Task: estimate the r2SCAN+rVV10 result for a surface Hf atom (bonded to 5 O and N, and to O of the adsorbate; 1.2 Å below the adsorbate-free surface's top heavy atom) beside intact adsorbed MeOH on aminated (001) surface of monoclinic HfO2 with 3.8 bridging NH2 and 3.8 bridging OH groups per nm² (coverage = 0.95/nm2) (remark: the surface is metastable, as it has a lower form).
Answer: length of the shortest hafnium–oxygen bond 1.99 Å, max. Hf-O bond distance 2.23 Å, bonded Hf–N distance 2.21 Å and length of the Hf-O bond to the adsorbed species 2.39 Å